First-principles data

Crystal  System  Functional  Remark  in-plane IR intensity per cell (x + y) [km/mol]
Si(100)-(2×1):H with one H bonded to each Si of every dimer  band of the bend of CH bonded to two C (mixed with the C-C stretch of CH bonded to two C; the 2nd highest in wavenumber of 7 such; one mode per cell) at the reacting site after the step Si-H* + CoCp2 → Si-C5H5* + CoH(C5H5), in-plane cell area of 1.2 nm²  GGA-PBEsol  not checked against measurements; the product may have lower forms; rough, from few k-points  6.7